Within r²SCAN+rVV10, HfBr₄ adsorbate on a bare β-Mo₂N(001) slab (coverage 0.69 per nm², intact) (remark: the surface is metastable, as it has a lower form) is found to have a shortest Hf-Mo bond length between adsorbate and surface of 2.91 Å, a shortest Br-Mo bond length between adsorbate and surface of 2.68 Å and a largest Δd(Br-Hf) on adsorption of 0.214 Å.
Hf(OMe)4 adsorbed on bare Mo(110) (coverage 0.89 per nm², intact) was studied in rev-vdW-DF2, where its shortest Hf-Mo bond length between adsorbate and surface equals 2.78 Å.